## intermetallic Rh2ZnSn4 (R-3m), (10-11) face, 11.1-Å-thick slab
r²SCAN+D3(BJ)-ATM results
work function: 4.47 eV

## intermetallic Ca5Mg (P-6m2), (11-20) face, 7.6-Å-thick slab
AM05 results
work function: 1.46 eV

## ZrOsAs (P-62m), (10-10) surface, 11.3 Å film
DFT-r2SCAN results
work function: 3.81 eV

## Y5Fe2 (C2/c), (001) surface, 10.3 Å film
vdW-DF2 results
work function: 3.57 eV

## intermetallic Pd5Ag2 (C2/c), (001) face, 3.6-Å-thick slab
rev-vdW-DF2 results
remark: doubtful
work function: 4.87 eV

## intermetallic IrPt3 (Pm-3m), (111) face, 13.5-Å-thick slab
DFT-PBEsol results
work function: 5.78 eV

## Hf5TaC6, (010) film, about 15 Å thick ({110} on the underlying cubic axes), with B for the outermost C
DFT-HSE06 results
work function: 4.20 eV

## intermetallic ZrRuRhGa (F-43m), (110) face, 11.0-Å-thick slab
rev-vdW-DF2 results
work function: 4.44 eV

## ordered Hf0.5Ti1.5Cu (P4mm), (110) face, 4.2-Å-thick slab
vdW-DF3-opt1 results
work function: 4.15 eV

## intermetallic V4W (R-3m), (11-20) face, 8.5-Å-thick slab
r²SCAN+SOC results
work function: 4.86 eV

## zirconium palladium aluminum antimonide (Zr2Pd2AlSb) (I-42d), (110) face, 11.0-Å-thick slab
WC results
work function: 3.90 eV

## intermetallic Ti2RuAl3 (P6_3/mmc), (10-10) face, 8.8-Å-thick slab
DFT-PBEsol results
work function: 4.00 eV

## rubidium sodium phosphide (Rb2NaP) (P6_3/mmc), (10-10) face, 18.2-Å-thick slab
r²SCAN+SOC results
work function: 2.23 eV

## intermetallic TiCu2 (Cmcm), (100) face, 11.8-Å-thick slab
DFT-r2SCAN results
work function: 4.88 eV

## RuO2 (P42/mnm), (100) surface, 8.9 Å film
DFT-PBEsol results
work function: 5.66 eV
experiment: RuO2 (tetragonal, P42/mnm): work function 5.2 eV

## niobium tungsten oxide (NbWO4) (I4_1md), (110) face, 4.9-Å-thick slab
HISS results
work function: 5.10 eV

## palladium platinum germanide (PdPtGe) (P6_3mc), (10-10) face, 3.5-Å-thick slab
DFT-PBEsol results
remark: doubtful
work function: 4.77 eV

## InSbSe2 (R-3m), (11-20) face, 10.4-Å-thick slab
DFT-PBEsol results
work function: 4.13 eV

## Mo3Cr4 (I4/mmm), (110) surface, 10.5 Å film
DFT-PBEsol results
work function: 4.67 eV

## intermetallic In3Sn (Pm-3m), (111) face, 10.8-Å-thick slab
DFT-HSE06 results
work function: 3.72 eV

## CaPdBi (Pnma), (100) surface, 7.4 Å film
DFT-r2SCAN results
work function: 3.94 eV

## Pd5CuIn4 (P4/mmm), (110) surface, 9.1 Å film
SOGGA results
work function: 4.55 eV

## intermetallic YPd2Au8, (100) film, ~7 Å thick, indexed on the ordered crystal's axes, outermost Au replaced by Cu
DFT-HSE06 results
remark: doubtful
work function: 4.61 eV

## intermetallic V2CuGa (P2_1/m), (001) face, 8.3-Å-thick slab
DFT-r2SCAN results
work function: 5.12 eV